Calculations on the gas-phase ion-pair formation e⁻ + SiH3(OiPr) → SiH2(OiPr)⁺ + H⁻ + e⁻ with B2GP-PLYP-D3(BJ)//ωB97X-D3(BJ) (remark: not checked against measurements) yield a thermochemical threshold at 0 K of 10.03 eV. Calculations on the gas-phase dissociative electron attachment e⁻ + (CH2SiH2)3 → C3H11Si3⁻ (SMILES [CH]1[SiH2]C[SiH2]C[SiH2]1) + H (parent molecule: 1,3,5-trisilacyclohexane) with PBE0-D3(BJ)//ωB97X-D3(BJ) (remark: not checked against measurements) yield a thermochemical threshold at 0 K of 2.31 eV.